DFT results

When a free-standing ZrO2 slab (parent phase: polar orthorhombic Pca21, orientation: (111), cation layers: 5) (top and bottom surfaces each with 4 adsorbed H2O per 46 Å² cell, polar direction c) is calculated with r2SCAN+rVV10 (remark: not checked against measurements), the average bond length of OH coordinated to 2 cations on the negatively polarized surface is 2.15 Å, the average Bader charge of OH coordinated to 2 cations on the negatively polarized surface is -0.69 e, the mean Bader charge of H2O bound to no cations (at the polarization's negative face) is 0.01 e, the average length of the bond from H2O to its 1 coordinating metal ion at the negative polar termination is 2.30 Å and the avg. Bader partial charge of H2O (bound to 1 cation, negative polar surface) is 0.00 e.
We ran r2SCAN+rVV10 on a free-standing HfO2 slab (parent phase: polar orthorhombic Pca21, orientation: (001), cation layers: 6) (polar c axis, 1 HF adsorbed on each surface per 26 Å² cell, surfaces labeled by the as-cut polarization) (remark: not checked against measurements; the film left that phase as it relaxed, and what it became depends on the search) and found that its mean bond distance to the cations for 2-coordinate OH on the positively polarised face is 2.12 Å and its average QTAIM charge of OH with 2 cation neighbors at the surface with positive polarization charge is -0.65 e.